Simulation summary

TiCu3Ga (Cmcm) was studied in r2SCAN, where its electrons per atom (filled shells, Ga 4p) equals 3.0 and its band centre from the Fermi level (filled shells, Ga 4p) equals -3.66 eV.
Within r2SCAN, LiCdZnF6 (P42nm) is found to have an electrons per atom (filled shells, Cd 4d) of 9.8, a band centre from the Fermi level (filled shells, Cd 4d) of -5.25 eV, an electrons per atom (filled shells, Zn 3d) of 9.8, a band centre from the Fermi level (filled shells, Zn 3d) of -4.02 eV, an electrons per atom (filled shells, F 2p) of 5.7 and a band centre from the Fermi level (filled shells, F 2p) of -2.08 eV.
Within r2SCAN+U, BaMo3(BO3)4 (C2) is found to have an electrons per atom (filled shells, Ba 5p) of 5.9, a band centre from the valence band top (filled shells, Ba 5p) of -11.12 eV, an electrons per atom (filled shells, Mo 4d) of 3.9, a band centre from the valence band top (filled shells, Mo 4d) of -2.96 eV, an electrons per atom (filled shells, B 2p) of 1.0 and a band centre from the valence band top (filled shells, B 2p) of -5.76 eV.
SrCaZnGa (Amm2) was studied in r2SCAN, where its electrons per atom (filled shells, Zn 3d) equals 10, its band centre from the Fermi level (filled shells, Zn 3d) equals -7.21 eV, its electrons per atom (filled shells, Ga 4s) equals 1.7, its band centre from the Fermi level (filled shells, Ga 4s) equals -5.81 eV, its electrons per atom (filled shells, Ga 4p) equals 3.4 and its band centre from the Fermi level (filled shells, Ga 4p) equals -1.39 eV.